With r²SCAN, we obtain for neutral antisite Cd on the Hg sublattice (Cd_{Hg}) (site 2 of 4) in ordered Cd0.2Hg0.8S0.4Se0.6 in #44 (calculated in a cell of 30 atoms) a mean outward relaxation of the nearest neighbours around the defect of -0.020 Å and a greatest distance moved by any host atom of 0.020 Å.
Calculations on a (0 0 1) slab of YZr5In6 in #71 (thickness t = 20.0 Å) with HSE yield a D(E) averaged from about 0.2 eV below to about 0.2 eV above EF of 0.614 states/eV per atom.